1. ZnSb₂Te₄ (R3̄m, rhombohedral): r²SCAN+rVV10 energy per unit area required to peel a layer from the bulk 20.3 meV Å⁻²
2. DyBiBr₆ (C2, monoclinic): rev-vdW-DF2 mass density 5.05 g/cm^3, ΔE vs. competing phases 4 meV atom⁻¹
3. CuMg₂InSe₄ (I4̄2m, tetragonal): HSE06 hybrid DFT calculated minimum direct energy gap 1.91 eV, mass density 4.39 g/cm^3, ΔE vs. competing phases 14 meV atom⁻¹
4. MgBeSe₂ (I4̄2d, tetragonal), Bi_Se: r²SCAN, against HSE06's band edges donor level below the CBM 2.72 eV, energy of the defect's acceptor level (E_VBM = 0) 2.03 eV, energy separation between the deepest defect level and the nearest band edge 1.62 eV